Computed values

1. gas-phase reaction GeCl3(NEtMe) → GeCl3 + NEtMe: PBE0-D3(BJ) Ge-N distance to the leaving ligand in the reactant 1.795 Å, total Wiberg-Mayer bond order to the leaving ligand 0.90, relaxed force constant of the bond that breaks 354 N/m, Bader charge on the leaving ligand in the reactant -0.42 e, electronic dissociation energy to unrelaxed fragments 309 kJ/mol
2. hydroxylated α-Al$_2$O$_3$(0001) (15.3 bridging OH/nm²), adsorbed product of the step O-H* + O-SiMe2(NMe2)* → (O)2SiMe2* + HNMe2 (earlier: SiMe2(NMe2)2 binds at O-H and loses NMe2 as HNMe2), at a coverage of 0.73/nm²: r²SCAN on r²SCAN+rVV10 geometries (remark: the product may have lower forms) shift of the vacuum level by the adsorbate (relative to the adsorbate-free surface) 0.32 eV